Compound; Symmetry; Theory; Result
Ni2CuAg5; P2/m; r2SCAN meta-GGA; "DOS near E_F (about ±0.4 eV) 0.577 states/eV per atom; maximum phonon frequency at Γ (simulation cell) 236.3 1/cm; largest local spin magnetic moment μ_spin 0.623 Bohr magnetons; enthalpy of mixing ΔH_mix from the R-3m end members NiCu3 and NiAg3 59.77 meV per atom"
Ti4N; Pm-3m; HSE06 hybrid DFT; DOS near E_F (about ±0.4 eV) 0.717 states/eV per atom